First-principles data

At the EAM (force field) level, CoCu3Ni (Cm) (remark: doubtful: the cell and its end members may not have kept one structure) shows an E_mix (ref. Co4Ni and Cu4Ni, both I4/m) of 12.81 meV atom⁻¹.